r2SCAN with HSE06 band edges predicts that a N atom occupying an O lattice site in NaRhZrO4 in Imma (Wyck. 8h, x/a = 0, y/b = 0.05, z/c = 0.25, allowed chemical potentials that minimize the defect's E_f) has a ΔH_f (E_F = E_VBM + E_g/2) of 2.65 eV.